Compound & System & Theory & Remark & C$_Q$(⁹¹Zr) [MHz] & EFG asymmetry parameter η \\
\hline
m-ZrO$_2$ & v$_{\mathrm{O}}$–v$_{\mathrm{O}}$, charge +1, spin 1/2, on the O site with 4 Zr at a mean 2.21 Å and the O site with 3 Zr at a mean 2.09 Å, about C1 symmetry, nucleus: Zr with 6 O at 2.05 to 2.18 Å, 4.14 Å from the atom with the most spin & hybrid DFT (HSE06) & not checked against measurements & -64.2 & 0.32 \\